Task: estimate the B2GP-PLYP-D3(BJ)//ωB97X-D3(BJ) result for the gas-phase ion-pair formation e⁻ + Ta(NMe2)3 → Ta(NMe2)2⁺ + NMe2⁻ + e⁻ (remark: not checked against measurements; a ground state's spin is unsure).
Answer: thermochemical threshold energy at 0 K 9.10 eV

Q: What does RPBE + harmonic transition-state theory on rescaled r2SCAN geometries and vibrations give for Cl<sub>i</sub> diffusion in AlCo in #221 (remark: not checked against measurements; run without spin, though r2SCAN would give the crystal moments; the small cell strains the interstitial, raising its energy; the small cell strains the saddle, raising its energy; most of the impurity would be trapped at vacancies, so a measured diffusivity would be lower)?
A: The log10 of the diffusivity in m²/s (100 °C) is -10.6, the log10 of the diffusivity in m²/s (400 °C) is -9.0, the log10 of the diffusivity in m²/s (800 °C) is -8.3, the activation energy of diffusion (Arrhenius slope at 400 °C) is 0.26 eV and the log10 of the diffusion prefactor D0 in m²/s (400 °C) is -7.0.